Simulation summary

According to r2SCAN+rVV10, SmBr3 (samarium(III) bromide) (Cmcm) has a samarium phonon band centre of 107 cm^-1 and a bromine phonon band centre of 116 cm^-1.
At the DFT-r2SCAN level, AgYSe2 (P-42_1m) shows a silver phonon band centre of 72 cm^-1, an yttrium phonon band centre of 131 cm^-1 and a selenium phonon band centre of 137 cm^-1.
According to DFT-r2SCAN, hexagonal palladium monotelluride has a palladium phonon band centre of 100 cm^-1 and a tellurium phonon band centre of 100 cm^-1.
At the DFT-r2SCAN level, Mg2Al3CrS8 (R-3m) shows a magnesium phonon band centre of 273 cm^-1, an aluminum phonon band centre of 277 cm^-1, a chromium phonon band centre of 235 cm^-1 and a sulfur phonon band centre of 266 cm^-1.
At the r2SCAN+rVV10 level, GaHg2CuSe4 (I-42m) shows a copper phonon band centre of 117 cm^-1, a mercury phonon band centre of 60 cm^-1, a gallium phonon band centre of 168 cm^-1 and a selenium phonon band centre of 154 cm^-1.
According to r2SCAN+U, WCrGaO6 (P4_2nm) has a gallium phonon band centre of 225 cm^-1, a chromium phonon band centre of 316 cm^-1, a tungsten phonon band centre of 188 cm^-1 and an oxygen phonon band centre of 483 cm^-1.
According to r2SCAN+U, pseudobrookite-type iron dititanate has an iron phonon band centre of 200 cm^-1, a titanium phonon band centre of 313 cm^-1 and an oxygen phonon band centre of 431 cm^-1.
According to r2SCAN+U, V2MnO5 (Cmcm) has a manganese phonon band centre of 217 cm^-1, a vanadium phonon band centre of 319 cm^-1 and an oxygen phonon band centre of 428 cm^-1.